Simulation summary

We ran PBE on monoclinic InGaPAs (Cm) (ε_biax = +3% in the (001) plane) and found that its distance from indium to the furthest atom in its first coordination sphere is 2.695 Å and its strain component in the direction normal to (001) is -2.217 %.
We ran r²SCAN on trigonal Ge3C (P3m1) (ε_biax = +1.6% in the (0001) plane) and found that its atomic volume is 18 Å³/atom.
We ran PBE on tetragonal Hf3GeO8 (P-42m) (using the Hf3ZrO8 cell parameters) and found that its CBM effective mass is 1.01 m_0.
When monoclinic HfSiO4 (P2) is calculated with PBEsol, the Debye temperature derived from elastic moduli is 268.4 K.
We ran rVV10 on orthorhombic WMo3Te8 (Pmm2) and found that its min. optical phonon freq. at Γ (imag. as negative) is 22.37 cm⁻¹.
When rhombohedral ScBi2FeO6 (R3) (uniaxial strain ε = -1.5% along [0001]) is calculated with SCAN (remark: not the ground state), the net spin moment is 0.5 μB per atom.
We ran LDA on rhombohedral LiInPBr (R3m) (remark: doubtful) and found that its hole effective mass (harmonic mean over directions) is 0.352 m_0.
When tetragonal LiBGeO4 (I-4) (applied [110]–[001] shear of +3%) is calculated with PBE, the min. optical phonon freq. at Γ (imag. as negative) is 230.5 cm⁻¹, the average ε_∞ is 3.033 and the directionally averaged long-wavelength refractive index is 1.741. Experimentally, unstrained LiBGeO4 (I-4) has a refractive index of 1.6914 (at 589 nm, greatest principal value).
When PdNiIn3 (P3m1) (-0.75% uniaxial strain along [0001]) is calculated with PBEsol, the lattice parameter along the a axis is 4.449 Å, the length of lattice vector c is 5.385 Å, the theoretical density is 9.168 g/cm3, the avg. NN distance r_NN is 2.670 Å, the shortest In nearest-neighbour distance is 2.648 Å and the distance from indium to the furthest atom in its first coordination sphere is 3.294 Å.
We ran PET-OMat-S (machine-learned potential) on wurtzite CdTe (P63mc) (started as wurtzite) and found that its G_Hill is 12.69 GPa, its Hill-averaged Young's modulus is 33.65 GPa, its elastic stiffness c11 is 50.39 GPa, its elastic stiffness c12 is 26.45 GPa, its elastic stiffness c13 is 19.64 GPa and its elastic stiffness c33 is 57.97 GPa. Experiment gives CdTe (F-43m) a shear modulus of 14.2 GPa. Experiment gives CdTe (cubic, F-43m) a Young's modulus of 36.52 GPa.
We ran PBE+D3(BJ) on trigonal Nb2S3Te (P3m1) and found that its formation energy from the elements is -1.0 eV/atom.
We ran PBE on BePb2S2Se (P3m1) (remark: without LO-TO splitting) and found that its highest Γ-point phonon frequency is 384 cm⁻¹.
When trigonal Mo2S2SeTe (P3m1) (uniaxial strain ε = -2% along [11-20]) is calculated with HSE06, the calculated E_g^dir is 1.052 eV.
When Pd2Ni2GeSi3 (Pm) (-1.5% biaxial strain in the (001) plane) is calculated with rSCAN, the DOS within ~0.2 eV of E_F is 0.284 states/eV per atom.
We ran PBEsol on tetragonal AgAuSn (I4/mmm) and found that its formation energy from the elements is -0.1 eV/atom.
When triclinic ScGaGeSiO7 (P1) ((001) in-plane biaxial strain of -3%, no out-of-plane cell relaxation) is calculated with r²SCAN+D3(BJ)-ATM, the CBM effective mass is 0.52 m_0.